DFT results

Formula; Case; Functional; Formation energy E_f [eV]
beta-AsLi₃O₄; neutral native Li interstitial, 32-atom cell, from the pure elements; DFT (r2SCAN); 1.47